Crystal  System  Method  Remark  QCC C_Q for In-115 [MHz]
amorphous In-Ga-Zn oxide (In:Ga:Zn = 2:2:1)  In atom (bonded to 6 O; to 5 O without the defect; 3.24 Å from the defect) at interstitial H (charge -1; as a hydroxyl; nearest metals In at 2.5 Å, In at 2.7 Å, Ga at 2.8 Å, In at 2.8 Å and In at 2.9 Å)  LAK on r²SCAN geometries  such values missed their lab check, which had only other elements; a learned potential made the glass; metals trap two of the electrons, and in HSE06 such forms are almost never as stable as charge +1  -303